Calculated properties

Formula	Symmetry	Method	net magnetization [μB per atom]
Ni2Zn2Ga	I4/mmm	DFT-r2SCAN	0.00